{"compound": "Cs2Se4W", "space_group": "Pnma", "method": "r2SCAN+rVV10", "theoretical smallest direct band-gap energy Eg,dir [eV]": 1.79, "theoretical SOC-corrected band gap [eV]": 1.75}